{"compound": "hafnium zirconium titanium nitride (HfZrTi₂N₄)", "space_group": "I4̄m2, no. 119", "system": "substitutional Mo impurity at the Ti site (MoTi) (site 1 of 2), 1 in 8", "method": "PET-OMat-S (machine-learned potential)", "substitution energy E_sub [eV]": 2.8}
{"compound": "YGaAl4N6", "space_group": "Cm", "system": "Si substituting for Al (site 2 of 4), 1 in 8", "method": "DFT (PBE)", "substitution energy E_sub [eV]": 2.6}
{"compound": "zinc-blende mercury telluride", "system": "substitutional Al impurity at the Hg site (AlHg), 1 in 16", "method": "MACE-MPA-0 (machine-learned potential)", "substitution energy E_sub [eV]": -0.3}
{"compound": "Pt₃SSe₅", "space_group": "Cm, no. 8", "system": "substitutional As impurity at the Se site (AsSe) (site 5 of 5), 1 in 15", "method": "rev-vdW-DF2", "substitution energy E_sub [eV]": 0.1}
{"compound": "inverse spinel Cd2SnO4", "space_group": "Imma", "system": "P substituting for O (next to 3 Cd and 1 Sn), 1 in 16", "method": "DFT (PBEsol)", "remark": "doubtful: it includes the strain energy of another functional's geometry", "substitution energy E_sub [eV]": 4.5}
{"compound": "GeSi15", "space_group": "Amm2", "system": "P substituting for Si (site 4 of 8), 1 in 30", "method": "PET-OMat-S (machine-learned potential)", "substitution energy E_sub [eV]": 0.1}
{"compound": "AsGa₃NP", "space_group": "P3m1, no. 156", "system": "substitutional Se impurity at the P site (SeP), 1 in 4", "method": "r2SCAN meta-GGA", "remark": "doubtful: it includes the strain energy of another functional's geometry", "substitution energy E_sub [eV]": 0.0}
{"compound": "SeTeW", "space_group": "P3m1, no. 156", "system": "substitutional Nb impurity at the W site (NbW) (site 1 of 4), 1 in 12", "method": "PBE+D3(BJ)", "substitution energy E_sub [eV]": -1.2}
{"compound": "Mo4S3Se5", "space_group": "P3m1", "system": "Sb substituting for S (site 3 of 3), 1 in 9", "method": "DFT-LDA", "remark": "doubtful: it includes the strain energy of another functional's geometry", "substitution energy E_sub [eV]": 2.3}
{"compound": "C₂SiW", "space_group": "P3m1, no. 156", "system": "substitutional P impurity at the C site (PC) (next to 4 Si), 1 in 16", "method": "DFT (PBEsol)", "substitution energy E_sub [eV]": 0.7}
{"compound": "WMoSe4", "space_group": "Pmma", "system": "I substituting for Se (next to 2 Mo and 1 W), 1 in 16", "method": "DFT (PBE)", "remark": "doubtful: it includes the strain energy of another functional's geometry", "substitution energy E_sub [eV]": 1.8}
{"compound": "sodium lithium niobium oxide (NaLiNb₂O₆)", "space_group": "R3, no. 146", "system": "substitutional Hg impurity at the Li site (HgLi), 1 in 4", "method": "DFT (PBEsol)", "substitution energy E_sub [eV]": 4.9}
{"compound": "magnesium cadmium zinc oxide (MgCdZnO₃)", "space_group": "P2₁/m, no. 11", "system": "substitutional Ga impurity at the Cd site (GaCd), 1 in 4", "method": "PET-OMat-S (machine-learned potential)", "remark": "doubtful: it relaxed to a cell whose proportions differ from the given one's by over 8%", "substitution energy E_sub [eV]": -0.1}
{"compound": "molybdenum vanadium selenide (MoVSe₄)", "space_group": "P6̄m2, no. 187", "system": "substitutional Cr impurity at the Mo site (Cr_Mo), 1 in 4", "method": "r2SCAN+rVV10", "remark": "doubtful: it includes the strain energy of another functional's geometry", "substitution energy E_sub [eV]": 1.2}
{"compound": "YPtSb", "space_group": "F-43m", "system": "Hf substituting for Y, 1 in 8", "method": "r2SCAN meta-GGA", "remark": "doubtful: it includes the strain energy of another functional's geometry", "substitution energy E_sub [eV]": 1.5}
{"compound": "indium aluminum phosphide (InAl₂P₃)", "space_group": "Cm, no. 8", "system": "substitutional Sn impurity at the In site (SnIn) (site 2 of 2), 1 in 6", "method": "DFT (PBEsol)", "remark": "doubtful", "substitution energy E_sub [eV]": 1.1}
{"compound": "thenardite (sodium sulfate)", "space_group": "Fddd, no. 70", "system": "substitutional Cd impurity at the Na site (CdNa), 1 in 8", "method": "PET-OMat-S (machine-learned potential)", "substitution energy E_sub [eV]": 3.5}
{"compound": "cerium palladium silicide (CePd₂Si₂)", "space_group": "I4/mmm, no. 139", "system": "substitutional Ga impurity at the Si site (GaSi), under -1.6% of biaxial strain in the (001) plane, 1 in 10", "method": "SevenNet-l3i5 (machine-learned potential)", "substitution energy E_sub [eV]": 0.5}
{"compound": "Ba-Ag-Bi compound BaAgBi", "space_group": "P6₃/mmc, no. 194", "system": "substitutional Sr impurity at the Ba site (SrBa), 1 in 8", "method": "r2SCAN meta-GGA", "substitution energy E_sub [eV]": 0.3}
{"compound": "melonite (nickel ditelluride)", "system": "substitutional Pb impurity at the Ni site (PbNi), 1 in 9", "method": "BLYP", "remark": "doubtful: it includes the strain energy of another functional's geometry", "substitution energy E_sub [eV]": 0.8}
{"compound": "MoSe₂Te₂W", "space_group": "P3m1, no. 156", "system": "substitutional Ta impurity at the W site (TaW), under +2.25% of biaxial strain in the (0001) plane, 1 in 4", "method": "rev-vdW-DF2", "substitution energy E_sub [eV]": -0.8}
{"compound": "Ga5AlN4As2", "space_group": "P3m1", "system": "O substituting for N (site 2 of 4), 1 in 12", "method": "LAK", "remark": "doubtful: it includes the strain energy of another functional's geometry", "substitution energy E_sub [eV]": -1.3}
{"compound": "sodium scandium chloride (Na₃ScCl₆)", "space_group": "P2₁/c, no. 14", "system": "substitutional In impurity at the Sc site (InSc), 1 in 4", "method": "PET-OMat-S (machine-learned potential)", "substitution energy E_sub [eV]": 4.1}
{"compound": "sodium iodide", "space_group": "Fm3̄m, no. 225", "system": "substitutional Ag impurity at the Na site (AgNa), 1 in 16", "method": "DFT (PBEsol)", "substitution energy E_sub [eV]": 2.4}